Simulation summary

compound; space group; system; method; theoretical VBM–CBM gap [eV]
ZnMg₃O₄; R3̄m, #166; under uniaxial strain of -0.5% in the [0001] direction; HSE; 5.23